DFT results

With DFT (PBEsol), we obtain for the band of the bend of CH bonded to two C (mixed with the C-C stretch of CH bonded to two C; the highest in wavenumber of 7 such; one mode per cell) at the reacting site after the step Si-H* + CoCp2 → Si-C5H5* + CoH(C5H5) on H-terminated Si(100)-(2×1) (one H per dimer atom) (lateral cell size 1.2 nm²) (remark: the product may have lower forms) a wave number (harmonic) of 1369 cm⁻¹.
Calculations on the v_O–N_O complex in cuprite dicopper oxide (charge 0, Cs but nearly C2v symmetry, local vibrational mode: the 2nd highest of 3) with PBEsol at r2SCAN's lattice (remark: its lab check passed, but had no case like this) yield a wave number within the harmonic approximation of 689 cm⁻¹.
Calculations on a loss peak (mostly the O-H stretch of OH bonded to Ga and In; the lower in wavenumber of 2 such) in the infrared difference spectrum (after less before, reacting groups only, field normal to the surface, 20 cm-1 line width) of the step O-H* + O-AlCl2* → (O)2AlCl* + HCl (earlier: AlCl3 monomer binds at O-H and loses Cl as HCl) on amorphous InGaZnO4 with a surface OH density of 6.9 nm⁻² (lateral cell size 1.2 nm²) with r2SCAN+rVV10 (remark: such values missed their lab check in r2SCAN+rVV10; one small patch, and a learned potential made the glass; other bonds also changed, which the equation doesn't show; the product may have lower forms) yield a wave number (harmonic) of 3751 cm⁻¹.
Calculations on Mg on Ga's site next to Mn on Ga's site in wurtzite GaN (P63mc) (charge -1, Cs symmetry, local vibrational mode: the 4th highest of 4, in a phonon gap) with r2SCAN meta-GGA (remark: its lab check passed, but had no case like this) yield a wave number within the harmonic approximation of 358 cm⁻¹ and a vibrational frequency in the harmonic approximation with magnesium-26 rather than magnesium-24 in the defect center of 354 cm⁻¹.
With rev-vdW-DF2, we obtain for the band of the rock of NH2 bonded to two Mo (mixed with the twist of NH2 bonded to two Mo; the higher in wavenumber of 2 such; one mode per cell) at the reacting site after the step NH3 → NH2* + H* (NH3 dissociates at a bond to H) on O-covered Mo(110) (2×1, 0.5 ML, threefold hollows) (lateral cell size 1.1 nm²) (remark: such values missed their lab check in r2SCAN+rVV10; the product may have lower forms) a wave number (harmonic) of 711 cm⁻¹.
Calculations on the band of the symmetric C-H stretch of CH2 bonded to C and N (the lower in wavenumber of 2 such; one mode per cell) at the reacting site before the step (O)2Hf(NEtMe)2* + H2O → (O)2Hf(NEtMe)(OH)* + HNEtMe (earlier: Hf(NEtMe)4 binds at O-H and loses NEtMe as HNEtMe, then the grafted group loses NEtMe as HNEtMe to another O-H) on amorphous SiO2 with a surface OH density of 4.1 nm⁻² (lateral cell size 1.5 nm²) with r2SCAN+rVV10 (remark: such values missed their lab check in r2SCAN+rVV10; one small patch, and a learned potential made the glass) yield a wave number (harmonic) of 2926 cm⁻¹, a ν_anh (Morse estimate) of 2787 cm⁻¹ and a vibrational wavenumber in the harmonic approximation with hydrogen exchanged for deuterium of 2126 cm⁻¹.
Calculations on the band of the symmetric Ti-O stretch of O bonded to three Ru and Ti (mixed with the Ru-O stretch of O bonded to three Ru and Ti; one mode per cell) at the reacting site after the step TiCl4 → TiCl3* + Cl* on Ru(0001), with a quarter layer of O in hcp hollows (2×2) (1.0 nm² cell) with DFT (PBEsol) (remark: such values missed their lab check in r2SCAN+rVV10; the product may have lower forms) yield a wave number (harmonic) of 596 cm⁻¹.
With rev-vdW-DF2, we obtain for the band of the Hf-O stretch of OH bonded to two Hf (mixed with the bend of OH bonded to two Hf; the higher in wavenumber of 2 such; one mode per cell) at the reacting site before the step O-HfCl3* + H2O → O-HfCl2(OH)* + HCl (earlier: HfCl4 binds at O-H and loses Cl as HCl) on hydroxylated monoclinic HfO2(-111) with terminal and bridging OH densities of 2.3 and 2.3 nm⁻² respectively (lateral cell size 1.3 nm²) (remark: such values missed their lab check in r2SCAN+rVV10; less sure, as it couples to atoms that were held) a wave number (harmonic) of 592 cm⁻¹.
Calculations on the band of the antisymmetric C-H stretch of CH2 bonded to C and Si (one mode per cell) at the reacting site after the step N-H* + Si(nPr)(OMe)3 → N-Si(nPr)(OMe)2* + MeOH on β-Si3N4(0001) with 6.0 NH2 and 6.0 NH per nm² (1.5 nm² cell) with r2SCAN+rVV10 (remark: such values missed their lab check in r2SCAN+rVV10; the product may have lower forms) yield a wave number (harmonic) of 3017 cm⁻¹, a ν_anh (Morse estimate) of 2887 cm⁻¹ and a vibrational wavenumber in the harmonic approximation with hydrogen exchanged for deuterium of 2233 cm⁻¹.
Calculations on the band of the S-H stretch of weakly hydrogen-bonded SH bonded to Ge (the higher in wavenumber of 2 such; one mode per cell) at the reacting site after the step S-H* + Hf(NMe2)4 → S-Hf(NMe2)3* + HNMe2 on Ge(100)-(2×1) with 0.5 ML SH and 0.5 ML H (one of each on every dimer, SH all on one side of the row) (lateral cell size 1.3 nm²) with r2SCAN+rVV10 (remark: the product may have lower forms) yield a wave number (harmonic) of 2606 cm⁻¹ and a vibrational wavenumber in the harmonic approximation with hydrogen exchanged for deuterium of 1871 cm⁻¹.
Calculations on the band of the skeletal bend at CH bonded to two C and Ru (the lower in wavenumber of 2 such; 3 modes per cell) at the reacting site after the step Ru(EtCp)2 → C14H17Ru* + H* (Ru(EtCp)2 dissociates at a C-H bond of an ethyl's CH3) on bare Ir(111) (1.0 nm² cell) with r2SCAN+rVV10 (remark: such values missed their lab check in r2SCAN+rVV10; the product may have lower forms) yield an intensity-weighted ⟨ν̃_harm⟩ of 597 cm⁻¹ and a vibrational wavenumber in the harmonic approximation with hydrogen exchanged for deuterium of 524 cm⁻¹.
With PBEsol at r2SCAN's lattice, we obtain for the H_i–Mg_Al complex in rhombohedral perovskite lanthanum aluminum oxide (charge -2, C1 symmetry, local vibrational mode: the 2nd highest of 3) (remark: may depend on the cell's size and k-points) a wave number within the harmonic approximation of 1071 cm⁻¹.